{"compound": "SrPd2Ga3", "space_group": "P6/mmm", "method": "DFT (r2SCAN)", "electronic density of states near the Fermi level (within about 0.4 eV) [states/eV per atom]": 0.479}